Task: estimate the PBE result for BaCuNiAs2 (#119).
Answer: ΔE_f -0.6 eV/atom

Task: estimate the SCAN result for wurtzite SiGe (P63mc).
Answer: mean atomic volume 21 Å3/atom